- monoclinic GeSnO$_4$ in P2$_1$/c: HSE06@PBE theoretical band gap 2.9 eV
- monoclinic Ag$_6$ZnGa$_5$ in C2/m, (010) surface plane, 4.4 Å film: DFT-LDA theoretical band gap 0.0 eV
- monoclinic FeAs$_4$ in C2/m, (001) surface plane, 18.6 Å film: HSE06 hybrid DFT theoretical band gap 0.0 eV
- La4PtSeTe2 in Imma: r2SCAN meta-GGA theoretical band gap 0.0 eV
- CrPt3 in P63/mmc, (0001) surface, 4.5 Å film: HSE06 hybrid DFT theoretical band gap 0.0 eV
- monoclinic Si$_2$S$_3$O in C2: DFT (PBEsol) theoretical band gap 3.2 eV
- hexagonal HfAuIn in P-6m2, (11-20) surface plane, 4.7 Å film: HSE06 hybrid DFT theoretical band gap 0.0 eV
- BaAcO2I in I4mm: DD-RSH-CAM theoretical band gap 5.5 eV
- monoclinic InSb$_3$S$_6$ in P2$_1$/m: HISS+SOC theoretical band gap 1.2 eV
- tetragonal V$_4$MoPt$_5$ in P4/mmm: r²SCAN+SOC theoretical band gap 0.0 eV
- WTi2O6 in P-31m: HSEsol theoretical band gap 0.0 eV
- orthorhombic La$_2$InGe in Amm2, (010) surface plane, 6.9 Å film: DFT (PBEsol) theoretical band gap 0.0 eV